DFT results

We ran PBEsol on HSE06 geometries on a vacancy of Si in beta-Si3N4 (P63/m) (charge -1, spin 1/2, about C1 symmetry, nucleus: N with 2 Si at 1.63 Å, 3.18 Å from the atom with the most spin) and found that its ¹⁴N isotropic hyperfine coupling constant is 14.4 MHz, its ¹⁴N dipolar HFCC A_dip (A∥ = A_iso + 2A_dip) is 4.15 MHz, its ¹⁴N quadrupole coupling constant e²qQ/h is 0.67 MHz and its atomic spin population (Voronoi partitioning) is 0.094 electrons.